LAK on r2SCAN geometries run on melt-quenched amorphous InGaZnO4 (quench rate 3 K/ps), Ga atom (bonded to 4 O at 1.82 to 1.86 Å), defect-free, quenched sample 4 (remark: such values missed their lab check; a learned potential made the glass; the sign means little, as η is near 1) finished: quadrupole coupling C_Q of ⁷¹Ga = -14.5 MHz
r2SCAN+rVV10 run on Hf0.5Zr0.5O2 in space group Pca2₁ (No. 29), (111) film at 0% biaxial strain, one quasi-random Hf16Zr16O64 cell, single domain, axis 1 the long one and 3 along the polarization as counted from fluorite finished: clamped-ion piezoelectric constant e33 = 0.64 C/m², internal-strain part of the piezoelectric constant e33 = -2.16 C/m², clamped-ion elastic constant C33 = 439 GPa
optB88-vdW//rev-vdW-DF2 run on SiCl3(ads) → SiCl2(ads) + Cl(ads) on Si-terminated C54-phase TiSi2(111) (remark: the same calculation in rev-vdW-DF2 missed its lab check) finished: activation barrier from the adsorbed reactant = 0.20 eV
rev-vdW-DF2 run on H2O2 adsorbed on TiN(111), with a full layer of O in the places of the next N, coverage 1.08 per nm², intact (remark: not checked against measurements; an idealized termination; at best metastable, as a reacted form is lower in r2SCAN+rVV10) finished: adsorption energy (negative if bound) = -0.28 eV
HSE06 hybrid DFT run on N on O's site in amorphous Ga2O3, at an O site originally bonded to Ga at 1.86 Å, Ga at 1.90 Å, Ga at 1.92 Å (remark: a learned potential made the glass; not checked against measurements, and a related check on crystals missed; a single hole may be bound too weakly; one site in one model) finished: effective correlation energy U = -0.24 eV
rev-vdW-DF2 run on amorphous SiO2 with 4.1 OH per nm², band of the C-H stretch of CH3 bonded to C (one mode per cell) at the reacting site before the step O-H* + O-Hf(NEtMe)3* → (O)2Hf(NEtMe)2* + HNEtMe (earlier: Hf(NEtMe)4 binds at O-H and loses NEtMe as HNEtMe), 1.5 nm² cell (remark: not checked against measurements; one small patch, and a learned potential made the glass) finished: infrared intensity (per cell, field normal to the surface) = 4.2 km/mol
r2SCAN+rVV10 run on HfN/Al0.67Sc0.33N/HfN stack in short circuit ((0001)-oriented wurtzite film, Hf-terminated (111) electrodes), 8 cation planes thick, ordered alloy with zigzag chains of the rarer cation, rock-salt HfN strained to fit the film, abrupt single-domain model, at the interface that the polarization points away from (remark: not checked against measurements) finished: areal density of contacts from the film's N to the electrode's Hf = 10.9 per nm², shortest length of contacts from the film's N to the electrode's Hf = 2.08 Å, mean length of contacts from the film's N to the electrode's Hf = 2.12 Å, areal density of contacts from the film's Sc to the electrode's Hf = 10.9 per nm², shortest length of contacts from the film's Sc to the electrode's Hf = 3.18 Å, mean length of contacts from the film's Sc to the electrode's Hf = 3.19 Å
LAK on r2SCAN geometries run on amorphous 3:1:1 indium-gallium-zinc oxide, Ga atom (bonded to 5 O at 1.85 to 2.06 Å), defect-free, quenched sample 3 (remark: such values missed their lab check; a learned potential made the glass) finished: quadrupole coupling C_Q of ⁷¹Ga = 16.5 MHz
scalar-relativistic CCSD(T) run on free pair of neutral nickel and antimony atoms, lowest electronic state found, classical scattering by the repulsive part of the potential, by centre-of-mass energy (remark: not checked against measurements) finished: momentum-transfer cross section (at 100 eV) = 4.33 Å², momentum-transfer cross section (at 300 eV) = 2.80 Å²
transition-state theory on rev-vdW-DF2//r2SCAN+rVV10 run on Mo(110) (clean surface), H2O adsorbed on a full inhibitor layer of trimethoxy(propyl)silane (bound by Si(nPr)(OMe)3 → SiC5H13O2* + CH2O* + ½ H2; 2.0 per nm²), 1.54 nm² cell, gas at 10 Pa (remark: r2SCAN+rVV10 missed its lab check on layers' densities and losses) finished: log10 of the equilibrium fractional coverage by the intact molecule, ignoring reactions (250 °C) = -8.3
B3LYP-D4/C-PCM run on transition state in the aqueous cleavage of the Si-Si bond of Si(SiH3)(OH)2-SiH3 (a cluster model of silicon) by HCl, 3 further explicit waters, etchant at 1 mol/L, its parts already together, direct path with no adduct; at this point: Si-Cl forms, Si-Si breaks and 3 H transfers finished: Si-Si distance (bond to the leaving group) = 3.450 Å, magnitude of the imaginary frequency = 36 cm-1, Si-Cl distance (forming bond) = 2.092 Å, angle between the forming bond and the bond to the leaving group = 172 degrees
scalar-relativistic r2SCAN run on free pair of neutral sodium and phosphorus atoms, lowest electronic state found finished: highest occupied orbital energy (1.4 Å apart) = -4.51 eV, highest occupied orbital energy (1.5 Å apart) = -4.44 eV, highest occupied orbital energy (1.6 Å apart) = -4.21 eV, highest occupied orbital energy (1.8 Å apart) = -3.83 eV, highest occupied orbital energy (2 Å apart) = -3.58 eV, highest occupied orbital energy (2.2 Å apart) = -3.83 eV
ωB97M-V/C-PCM//B3LYP-D4 run on Si-C bond breaking by OH⁻ in the water-solvated Si(OSiH3)(OH)2-CH3 cluster model of a low-permittivity organosilicate, 3 further explicit waters, etchant at 1 mol/L, associative path (remark: this method missed its lab check) finished: Gibbs energy of the reactant complex relative to the separated reactants (25 °C) = -8.4 kJ/mol, Gibbs energy of the first transition state relative to the separated reactants (Si-O forms and H transfer, 25 °C) = 44.4 kJ/mol, Gibbs energy of the intermediate relative to the separated reactants (adduct, 25 °C) = 22.2 kJ/mol, Gibbs energy of the second transition state relative to the separated reactants (Si-C breaks and H transfer, 25 °C) = 118.9 kJ/mol, Gibbs energy of the product complex relative to the separated reactants (25 °C) = -101.3 kJ/mol
r2SCAN + defect scattering theory run on Al3Nb [I4/mmm, no. 139], O in an interstitial position, D022 structure (remark: not checked against measurements; only the initial slope, as a whole at.% may add far less) finished: residual resistivity in the dilute limit (averaged over directions) = 20.4 μΩ cm per at.%, residual resistivity in the dilute limit (along a) = 4.98 μΩ cm per at.%, residual resistivity in the dilute limit (along c) = 51.1 μΩ cm per at.%
ωB97M-V//ωB97X-D3(BJ) run on gas-phase dissociative electron attachment e⁻ + InMe(NEtMe) → InMe + NEtMe⁻ (remark: not checked against measurements) finished: thermochemical threshold energy at 0 K = 0.46 eV
r2SCAN with semicore states run on amorphous 1:1:4 indium-gallium-zinc oxide, O atom (bonded to 2 Ga and 1 Zn at 1.84 to 2.04 Å), defect-free, quenched sample 3 (remark: such values missed their lab check; a learned potential made the glass) finished: quadrupole coupling C_Q of ¹⁷O = 4.87 MHz
rev-vdW-DF2 with spin-orbit coupling run on R-stacked bilayer of trigonal prismatic MoSe2 with the top-layer anions directly above the bottom-layer metal atoms, at -1% biaxial strain, sites lettered from the bottom, anions in capitals (remark: not checked against measurements) finished: splitting of the top two valence bands at K = 56 meV, mean electrostatic potential at the upper layer's atoms minus the lower's = -47.9 mV
HSE06 hybrid DFT run on Si on Al's site in a stack of amorphous Al2O3 between Mo(110) electrodes, 3.1 Å from the electrode's outer plane at interface 1, in the amorphous Al2O3, at a site bonded to 4 O, 8.9×10¹³ per cm² (remark: one site in one model; a hybrid's energy for a metal is a doubtful reference; not checked against measurements) finished: formation energy at the electrode's Fermi level (against Si and fcc Al) = 1.41 eV
r2SCAN+rVV10 run on Ti(0001) with adsorbed O2 and no other surface species or termination layer, coverage 0.84 per nm², reacted: split into 2 × O (on Ti), 1 O-O bond opened (remark: the slab's magnetism is unchecked; the slab's magnetism is probably much exaggerated) finished: shortest bond from adsorbate O to surface Ti = 1.92 Å
r2SCAN-D4//ωB97X-D3(BJ) run on gaseous CoOCl2, name: dichlorooxocobalt (remark: not checked against measurements; the double hybrid and the other functionals disagree) finished: adiabatic electron affinity = 3.93 eV
HSE06 hybrid DFT run on H_i near the a-Al2O3/a-SiO2 interface, 4.9 Å into the amorphous Al2O3 from interface 2, bonded to 1 O at charge +1, bonded to 2 Al at charge -1 (remark: one site in one model) finished: net spin moment (charge state +1) = 0.00 μB, length of the H atom's shortest bond, to O (charge state +1) = 0.985 Å, intrinsic atomic orbital (IAO) charge of the H atom (charge state +1) = 0.37 e
ωB97M-V//ωB97X-D3(BJ) run on gaseous CaH, name: calcium monohydride (remark: not checked against measurements) finished: vertical ionization energy = 5.57 eV, adiabatic ionization energy = 5.54 eV, vertical electron affinity = 0.79 eV, adiabatic electron affinity = 0.84 eV, anion vertical detachment energy = 0.85 eV
transition-state theory on r2SCAN+rVV10 run on W(110) (clean surface), reaction C5H13O2Si* + H2O → C5H14O2Si + OH* at a full inhibitor layer of trimethoxy(propyl)silane (bound by Si(nPr)(OMe)3 → SiC5H13O2* + CH2O* + ½ H2; 2.0 per nm²), 1.48 nm² cell, gas at 10 Pa (remark: this method missed its lab check on layers' densities and losses; a higher saddle may lie on the way; the reference surface relaxed to a lower form) finished: Arrhenius activation energy of the reaction from the adsorbed state (250 °C) = 0.12 eV, log10 of the prefactor of the reaction from the adsorbed state in s⁻¹ (250 °C) = 13.4, log10 of the rate constant of the reaction from the adsorbed state in s⁻¹ (250 °C) = 12.2, log10 of the reaction probability per collision (250 °C) = -3.0
r2SCAN meta-GGA run on Ce-alloyed polar Pca2₁ ZrO2 with Ce on 6.25% of cation sites, (111) film at +3% biaxial strain, one quasi-random Zr30Ce2O64 cell, single domain, axis 1 the long one and 3 along the polarization as counted from fluorite (remark: not checked against measurements; the polar phase is strongly distorted) finished: piezoelectric constant e33 = -2.81 C/m², piezoelectric constant e31 = -4.94 C/m², piezoelectric constant e32 = -3.88 C/m², piezoelectric constant e15 = -0.36 C/m², piezoelectric constant e24 = 1.05 C/m²
transition-state theory on rev-vdW-DF2//r2SCAN+rVV10 run on Ge(111) whose outermost Ge atoms each hold one H, reaction Ge-H* + Hf(NMe2)4 → Ge-Hf(NMe2)3* + HNMe2 (ligand exchange on a hydrogen-ended surface), 1.25 nm² cell (remark: not checked against measurements) finished: log10 of the rate constant of crossing the barrier in s⁻¹ (from the adsorbed state, 100 °C) = 8.5, log10 of the rate constant of crossing the barrier in s⁻¹ (from the adsorbed state, 200 °C) = 9.3, log10 of the rate constant of crossing the barrier in s⁻¹ (from the adsorbed state, 300 °C) = 9.8, log10 of the rate constant of crossing the barrier in s⁻¹ (from the adsorbed state, 400 °C) = 10.1
rev-vdW-DF2 run on elementary step CHCHCHCHCHC* → CHCHCHCHC* + CH* on Al-terminated γ-phase TiAl(110) (remark: this method missed its lab check) finished: activation barrier from the adsorbed reactant = 0.62 eV
PBEsol with a finer k-mesh on r2SCAN+rVV10 geometries run on ferroelectric o-phase (Pca21) Hf0.5Zr0.5O2 (001) layer between two grounded Mo (110) contacts, 8 cation planes thick, ordered alloy, bcc Mo strained to fit the film, abrupt single-domain model, polarization counted from cubic fluorite, with 1 O removed for each outermost cation at its top interface, polarized away from the top interface (remark: the same calculation in HSE06 missed its lab check) finished: electron barrier (interface that the polarization points away from) = 1.17 eV, electron barrier (interface that the polarization points toward) = 1.32 eV, hole barrier (interface that the polarization points away from) = 2.87 eV, hole barrier (interface that the polarization points toward) = 2.72 eV
r2SCAN+rVV10 run on SiH4 on beta-Si3N4 (0001) having 6.0 OH/nm² plus 6.0 NH/nm², coverage 0.67 per nm², intact (remark: the surface is metastable, as it has a lower form) finished: shortest nonbonded distance from adsorbate H to surface H = 2.15 Å, largest change in Si-H bond length on adsorption = 0.002 Å
ωB97M-V//r2SCAN+rVV10 run on hydroxylated monoclinic HfO2(-111) with 2.3 terminal and 2.3 bridging OH/nm², reaction O-H* + HfI4 → O-HfI3* + HI (first ligand exchange), 1.31 nm² cell (remark: r2SCAN+rVV10 missed its lab check on barriers; a higher saddle may lie on the way; a lower path may exist) finished: transition-state energy (relative to the separated reactants) = -1.88 eV, reverse barrier (from the adsorbed products) = 0.69 eV
DFT-LDA run on polar orthorhombic (Pca21) Hf0.5Zr0.5O2 with Sn on 6.25% of the cation sites, (001) film at +2% biaxial strain, one quasi-random Hf15Zr15Sn2O64 cell, single domain, axis 1 the long one and 3 along the polarization as counted from fluorite (remark: not checked against measurements) finished: elastic constant C11 = 265 GPa, elastic constant C22 = 370 GPa, elastic constant C33 = 343 GPa, elastic constant C23 = 109 GPa, elastic constant C13 = 72 GPa, elastic constant C12 = 84 GPa
r2SCAN + Landauer transport run on asymmetric 27.8° grain boundary (2 -8 7)/(-10 4 1) (Σ13) in CsCl-type RuAl (remark: this method missed its lab check on pure metals' clean boundaries; a lower structure may exist; a form of nearly equal energy has another resistance) finished: specific resistance = 1.45 fΩ m², mean electron reflection probability (incident from the (2 -8 7) grain) = 66.8 %, mean electron reflection probability (incident from the (-10 4 1) grain) = 65.5 %, Landauer conductance per area = 0.4549 ×10¹⁵ S/m²
r2SCAN+rVV10 run on shorted MIM structure with iridium-terminated IrAl(001) plates and a (001)-oriented P4mm BaTiO3 insulator, 17 cation planes thick, ending in BaO, CsCl-type IrAl strained to fit the film, abrupt single-domain model, at the interface that the polarization points toward (remark: not checked against measurements; the electrode is strained by up to 6.2%) finished: distance from the film's outermost cations to the electrode's first plane = 3.17 Å, buckling of the electrode's first plane = 0.01 Å, Bader charge of the nearer half of the electrode = -2.12 e/nm², mean Bader charge of the film's outermost O = -1.22 e, greatest height of the film's O beyond its outermost cations = -0.20 Å